S1 Se3 Sn1 Ti1 in Cm, 2D slab, 2 layers
functional: optB88-vdW
density of states within about 0.2 eV of the Fermi level: 0.263 states/eV per atom

ordered Ba0.5Ca0.5N2 in C2, C-for-N substitution (site 2 of 2), 1 in 16
functional: DFT-r2SCAN
density of states within about 0.4 eV of the Fermi level: 0.440 states/eV per atom

As2 S1 Sc6 in C2/m, (110)-oriented surface, 10.6 Å film
functional: DFT (LDA)
work function: 3.5 eV

Al4PAsSb2 in I-4
functional: DFT-HSE06
theoretical widest gap near the Fermi level: 1.770 eV
theoretical gap between filled and empty levels: 1.770 eV

Ca2Zn4Ga3Al in C222, In substituting for Ga (5-fold site), 1 in 9
functional: DFT-r2SCAN
lattice constant a: 5.871 Å
lattice constant b: 5.887 Å
lattice constant c: 11.05 Å
mean distance from the doped site to its 5 nearest neighbours: 2.671 Å
change in volume per atom: 1.737 %

H2 K1 Ni1 O5 P1 in Pmn21, (100)-oriented surface, 11.0 Å film
functional: DFT-r2SCAN
ionization energy: 5.5 eV

Br4 Co1 Cu2 in I-42m, (101)-oriented surface, 9.9 Å film
functional: r²SCAN+rVV10
ionization energy: 5.8 eV

Pt3 Rh1 in Pm-3m, (111)-oriented surface, 6.7 Å film
functional: DFT-r2SCAN
density of states within about 0.2 eV of the Fermi level: 2.108 states/eV per atom

Nb3FeCu in Fmmm
functional: DFT-r2SCAN
density of states within about 0.4 eV of the Fermi level: 1.039 states/eV per atom

Ag2 La1 Y1 in Fm-3m, (110)-oriented surface, 10.4 Å film
functional: DFT (LDA)
density of states within about 0.2 eV of the Fermi level: 1.101 states/eV per atom

Fe8 Sn1 in I4/mmm, (001)-oriented surface, 7.1 Å film
functional: DFT-PBEsol
work function: 4.7 eV

HfNbNiGe2 in C2/m, Cu substituting for Ni, 1 in 6
functional: optB88-vdW
density of states within about 0.4 eV of the Fermi level: 0.487 states/eV per atom

Zr4N5 in C2/m, (001) surface, 20.4 Å film
functional: DFT-r2SCAN
mean distance to the nearest neighbour: 2.133 Å
distance between the film's outermost nuclei: 18.66 Å
shortest distance between two atoms: 2.048 Å

Mo1 Si1 Ti1 in Pnma, (001)-oriented surface, 16.1 Å film
functional: DFT-HSE06
remark: doubtful: it includes the strain energy of another functional's geometry
surface energy: 2.7 J/m2

Sr3BiS4 in I4/mmm
functional: DFT-HSE06
density of states within about 0.4 eV of the Fermi level: 0.124 states/eV per atom

Cr2 Rh1 in Fd-3m, Mn-for-Cr substitution, 1 in 16
functional: DFT-HSE06
density of states within about 0.4 eV of the Fermi level: 0.561 states/eV per atom